Calculated properties

amorphous HfO2 with 6.7 OH/nm², reaction [C4H9S]* + Y(MeCp)3 → MeCp* + [C4H9S]Y(MeCp)2 (Y(MeCp)3 = tris(methylcyclopentadienyl)yttrium) at a full inhibitor layer of butanethiol (bound by BuSH + OH* → C4H9S* + H2O; 3.3 per nm²), 1.19 nm² cell, gas at 10 Pa
functional: transition-state theory on rev-vdW-DF2//r2SCAN+rVV10
remark: not checked against measurements; crowded by its periodic images; from a constrained structure, not a true saddle; in the adsorbed product the ligand only bridges to the surface; one patch of a glass that a learned potential made; with estimated vibrations
log₁₀ of the net reaction rate per surface site (s⁻¹) at 150 °C, side reactions ignored: -10.4
log₁₀ of the net reaction rate per surface site (s⁻¹) at 250 °C, side reactions ignored: -9.1
log₁₀ of the net reaction rate per surface site (s⁻¹) at 350 °C, side reactions ignored: -8.1

H-passivated Si(110) with a single H bonded to every outermost Si atom, reaction Si-H* + RuO4 → Si-(RuO4·H)*, 1.25 nm² cell
functional: HSE06-D3(BJ)//r2SCAN+rVV10
remark: r2SCAN+rVV10 missed its lab check on barriers; a lower path may exist; a lower, reacted state exists; an electron probably moves on adsorption
Ea from the adsorbed state: 0.14 eV

β-Si3N4(0001) with 6.0 OH and 6.0 NH per nm², carrying the product of Ru(chd)(CO)3 → Ru(chd)(CO)2* + CO, H2 adsorbed, 1.50 nm² cell
functional: transition-state theory on optB88-vdW//r2SCAN+rVV10
remark: not checked against measurements; the reference surface relaxed to a lower form; the slab has a lower form
common logarithm of k_des in s⁻¹ for the molecularly adsorbed species leaving intact at 150 °C: 12.8
common logarithm of k_des in s⁻¹ for the molecularly adsorbed species leaving intact at 250 °C: 12.9
common logarithm of k_des in s⁻¹ for the molecularly adsorbed species leaving intact at 350 °C: 12.9
common logarithm of k_des in s⁻¹ for the molecularly adsorbed species leaving intact at 450 °C: 12.8

TiN (100), bare, reaction Si2Cl6 → Si(SiCl3)Cl2* + Cl* at a full inhibitor layer of aniline (bound by aniline → C6H6N* + ½ H2; 4.5 per nm²), 1.78 nm² cell
functional: optB88-vdW//r2SCAN+rVV10
remark: not checked against measurements; the top may be a constrained point on the way into the layer
TS energy relative to separated reactants: 1.43 eV
ETS(inhibited) − ETS(uninhibited), each at its best site: 4.29 eV

amorphous SiO2 with 4.1 OH per nm², carrying the product of O-H* + Ru(acac)2(CO)2 → O-Ru(acac)(CO)2* + Hacac, reaction Ru(acac)(CO)2* + H2 → RuH(CO)2* + Hacac, 1.45 nm² cell
functional: rev-vdW-DF2//r2SCAN+rVV10
remark: not checked against measurements; one patch of a glass that a learned potential made; the precursor's own reaction is doubtful; the slab has a lower form
Ea from the adsorbed state: 0.82 eV
TS energy relative to separated reactants: 0.14 eV
adsorbed-product state energy with respect to the isolated reactants: -0.85 eV
reaction energy from the separated reactants to the separated products: 0.63 eV
reaction energy from the separated reactants to the separated products, with the surface annealed: 0.49 eV
ΔE_des (gaseous product): 1.48 eV

bare platinum(111), MoO2Cl2 adsorbed on a full inhibitor layer of butanal (bound by butanal → C4H7O* + ½ H2; 5.4 per nm²), less one molecule per cell,, 1.67 nm² cell, gas at 10 Pa
functional: transition-state theory on optB88-vdW//r2SCAN+rVV10
remark: not checked against measurements; it binds more strongly between the inhibitors; rates may be too high at low temperature; the reference layer relaxed to a lower form; with estimated vibrations
log10 of the equilibrium fractional coverage by the intact molecule at 400 °C, ignoring reactions: -9.8

bare copper(111), reaction HfCl4 → HfCl3* + Cl* at a full inhibitor layer of butylamine (bound by BuNH2 → C4H10N* + ½ H2; 6.1 per nm²), 1.48 nm² cell
functional: r2SCAN+rVV10
remark: not checked against measurements; an inhibitor lifts off the surface, over an unknown barrier; from a constrained structure, not a true saddle; includes a rearrangement of the surface; the inhibitors move aside, over an unknown barrier; the top may be a constrained point on the way into the layer
TS energy relative to separated reactants: 0.42 eV
ETS(inhibited) − ETS(uninhibited), each at its best site: 1.53 eV

bare ruthenium(10-10), reaction MoO2Cl2 → MoO2Cl* + Cl* at a full inhibitor layer of (dimethylamino)trimethylsilane (bound by SiMe3(NMe2) → SiC5H14N* + ½ H2; 2.2 per nm²), less one molecule per cell,, 0.92 nm² cell, gas at 10 Pa
functional: transition-state theory on r2SCAN+rVV10
remark: not checked against measurements; r2SCAN+rVV10's magnetism here may be an artefact; with estimated vibrations
Arrhenius Ea of the reaction from the adsorbed state at 400 °C: 0.01 eV
log10 of the prefactor of the reaction from the adsorbed state in s⁻¹ at 400 °C: 13.2
log10[k(400 °C)/s⁻¹] for the adsorbed precursor state reacting: 13.1
log10 of the gross forward rate per site in s⁻¹ at 400 °C, not corrected for the reverse reaction: 4.2

La2O3(0001) (hexagonal, hydroxylated, 10.0 OH/nm²), reaction O-H* + MoCl5 → O-MoCl4* + HCl at a full inhibitor layer of aniline (bound by aniline + OH* → C6H6N* + H2O; 3.3 per nm²), 1.20 nm² cell, gas at 10 Pa
functional: transition-state theory on optB88-vdW//r2SCAN+rVV10
remark: not checked against measurements; a surface atom is drawn up, over an unknown barrier; from a constrained structure, not a true saddle; other bonds change too; the adsorbed precursor is ionized, so this holds only at about one per cell; the reference layer relaxed to a lower form; the slab has a lower form; the surface has many forms, and lower ones may exist; the true top may be higher; with estimated vibrations
log₁₀ of the net reaction rate per surface site (s⁻¹) at 250 °C, side reactions ignored: -3.8
log₁₀ of the net reaction rate per surface site (s⁻¹) at 400 °C, side reactions ignored: -3.3
log₁₀ of the net reaction rate per surface site (s⁻¹) at 550 °C, side reactions ignored: -3.0

O-precovered Mo(110) (θ = 0.5 ML, threefold hollows, 2×1 structure), reaction Ru(dmbd)(CO)3 → C9H9O3Ru* + H* (by C-H scission, on the surface's metal atoms; Ru(dmbd)(CO)3 = tricarbonyl(2,3-dimethylbutadiene)ruthenium), 1.12 nm² cell, gas at 10 Pa
functional: transition-state theory on r2SCAN+rVV10
remark: this method missed its lab check on sticking probabilities; includes a rearrangement of the surface
log10[k(250 °C)/s⁻¹] for the adsorbed precursor state reacting: -2.6

amorphous InGaZnO4 with 6.9 OH per nm², reaction O-H* + RuCp2 → O-Ru(C5H5)* + CpH (RuCp2 = bis(cyclopentadienyl)ruthenium), 1.16 nm² cell
functional: rev-vdW-DF2//r2SCAN+rVV10
remark: not checked against measurements; one patch of a glass that a learned potential made; the slab has a lower form
adsorbed-product state energy with respect to the isolated reactants: 0.27 eV
reaction energy from the separated reactants to the separated products: 1.88 eV
reaction energy from the separated reactants to the separated products, with the surface annealed: 1.67 eV
ΔE_des (gaseous product): 1.60 eV

Si-OH/Ge-H-terminated Si0.5Ge0.5(100), every dimer having OH on its Si and H on its Ge, on alternate sides of the row, full inhibitor layer of aniline (bound by aniline → C6H6N* + H*, opening a bond of the surface), 1.22 nm² cell, 3.3 molecules per nm²
functional: r2SCAN+rVV10
remark: this method missed its lab check on layers' densities and losses; this layer may not form
average ΔE of reaction per molecule: -0.63 eV

GaN(0001) with 0.75 ML OH + 0.25 ML H2O on the surface Ga atoms, MoF6 adsorbed, 1.05 nm² cell
functional: transition-state theory on ωB97M-V//r2SCAN+rVV10
remark: not checked against measurements; includes a surface proton's move; the polar slab has an unscreened field; the slab has a lower form
activation energy of non-dissociative desorption at 250 °C (Arrhenius): 1.54 eV
common logarithm of k_des in s⁻¹ for the molecularly adsorbed species leaving intact at 150 °C: 0.6
common logarithm of k_des in s⁻¹ for the molecularly adsorbed species leaving intact at 250 °C: 4.2
common logarithm of k_des in s⁻¹ for the molecularly adsorbed species leaving intact at 350 °C: 6.5
common logarithm of k_des in s⁻¹ for the molecularly adsorbed species leaving intact at 450 °C: 8.2

bare W(110), reaction [C4H10Si]H* + HfCl4 → [C4H10Si]HfCl3* + HCl at a full inhibitor layer of butylsilane (bound by SiH3(nBu) → SiC4H11* + ½ H2; 4.7 per nm²), less one molecule per cell,, 1.48 nm² cell, gas at 10 Pa
functional: transition-state theory on rev-vdW-DF2//r2SCAN+rVV10
remark: not checked against measurements; from a constrained structure, not a true saddle; the reference layer relaxed to a lower form; the top may be a constrained point on the way into the layer; with estimated vibrations
Arrhenius Ea of the reaction from the adsorbed state at 250 °C: 0.52 eV
log10[k(250 °C)/s⁻¹] for the adsorbed precursor state reacting: 6.6
lg of the reactive collision probability at the surface at 250 °C: -5.5

hydroxylated monoclinic ZrO2(-111), with 4.5 bridging OH per nm², carrying the product of O-H* + Ru(dmpd)2 → O-Ru(dmpd)* + Hdmpd, reaction Ru(dmpd)* + H2 → RuH(dmpd)* + H* (with that H on an atom that held the fragment), 1.33 nm² cell
functional: HSE06-D3(BJ)//r2SCAN+rVV10
remark: not checked against measurements; includes a rearrangement of the surface; the precursor's own reaction is doubtful
Ea from the adsorbed state: 0.87 eV

bare Cu(111) surface versus a methylated amorphous SiO2 surface used to model SiOCH, with 2.8 Si-CH3 and 1.4 OH per nm², initial uptake of Co(CO)3(NO) with no inhibitor, precursor at 10 Pa
functional: transition-state theory on optB88-vdW//r2SCAN+rVV10 (no better than guessing on published processes)
remark: r2SCAN+rVV10 missed its lab check on sticking probabilities; first steps on ideal surfaces, not a film's selectivity; one patch of a glass that a learned potential made; the limits are for a further step that takes 1 s or no time; the slab may have a lower form; this approach missed its lab check on selectivity
lower limit of log10 r_uptake(Cu(111)) − log10 r_uptake(SiOCH) at 350 °C: 2.7

native cobalt oxide, modelled as wurtzite CoO(0001) with 5.7 bridging OH/nm², reaction HfCp(NMe2)3 → Hf(C5H5)(NMe2)2* + NMe2* (HfCp(NMe2)3 = (cyclopentadienyl)tris(dimethylamido)hafnium), 1.40 nm² cell, gas at 10 Pa
functional: transition-state theory on optB88-vdW//r2SCAN+rVV10
remark: r2SCAN+rVV10 missed its lab check on sticking probabilities; a lower path may exist; includes a rearrangement of the surface; the product can fall back, so it assumes a further step that takes 1 s; this method nearly closes the oxide's gap; with estimated vibrations
log₁₀ of the net reaction rate per surface site (s⁻¹) at 150 °C, side reactions ignored: 2.8
log₁₀ of the net reaction rate per surface site (s⁻¹) at 250 °C, side reactions ignored: -1.4
log₁₀ of the net reaction rate per surface site (s⁻¹) at 350 °C, side reactions ignored: -4.3
log₁₀ of the net reaction rate per surface site (s⁻¹) at 450 °C, side reactions ignored: -6.4

bare Co(0001), reaction Hf(NEtMe)4 → C12H31HfN4* + H* (by C-H scission; Hf(NEtMe)4 = tetrakis(ethylmethylamido)hafnium), 1.47 nm² cell
functional: optB88-vdW//r2SCAN+rVV10
remark: r2SCAN+rVV10 missed its lab check on barriers
Ea from the adsorbed state: 0.67 eV
TS energy relative to separated reactants: -1.61 eV

amorphous MoO3 with 4.1 OH per nm² (a model of molybdenum's native oxide), carrying the product of Mo(MeCp)(CO)2(NO) → Mo(MeCp)(CO)(NO)* + CO, reaction Mo(MeCp)(CO)(NO)* + H2 → MoH(CO)(NO)* + MeCpH, 1.46 nm² cell, gas at 10 Pa
functional: transition-state theory on rev-vdW-DF2//r2SCAN+rVV10
remark: not checked against measurements; its electronic state is in doubt; one patch of a glass that a learned potential made; the precursor's own reaction is doubtful
EA (Arrhenius) for volatile product desorption at 250 °C: 0.88 eV
log10 of the first-order rate constant for desorption of the gaseous product in s⁻¹ at 250 °C: 9.4

amorphous Ta2O5 with 4.7 OH/nm², reaction O-H* + Ru(cymene)(chd) → O-Ru(chd)(cymene·H)* (Ru(cymene)(chd) = (1,3-cyclohexadiene)(p-cymene)ruthenium), 1.27 nm² cell
functional: r2SCAN+rVV10
remark: this method missed its lab check on barriers; a lower path may exist; one patch of a glass that a learned potential made; the slab has a lower form
Ea from the adsorbed state: 1.59 eV
TS energy relative to separated reactants: 0.09 eV

amorphous RuO2 film on Ru(0001) bearing 3.8 OH/nm² (model of the native oxide on Ru), reaction MoCl5 → MoCl4* + Cl* at a full inhibitor layer of butanethiol (bound by BuSH + OH* → C4H9S* + H2O; 3.8 per nm²), less one molecule per cell,, 1.57 nm² cell, gas at 10 Pa
functional: transition-state theory on optB88-vdW//r2SCAN+rVV10
remark: not checked against measurements; from a constrained structure, not a true saddle; its electronic state is in doubt; one patch of a glass that a learned potential made; the adsorbed precursor is ionized, so this holds only at about one per cell; the reference layer relaxed to a lower form; the top may be a constrained point on the way into the layer; with estimated vibrations
log10[k(400 °C)/s⁻¹] for the adsorbed precursor state reacting: 9.5

amorphous Al2O3 with 7.2 OH/nm², reaction [C8H18O3P]H* + MoCl5 → [C8H18O3P]MoCl4* + HCl at a full inhibitor layer of octylphosphonic acid (bound by OctPO3H2 → OctPO3H2*; 4.5 per nm²), 1.11 nm² cell
functional: r2SCAN+rVV10
remark: not checked against measurements; a chelated product may be lower; one patch of a glass that a learned potential made; the reference layer relaxed to a lower form; the slab has a lower form
reaction energy from the separated reactants to the separated products: 1.71 eV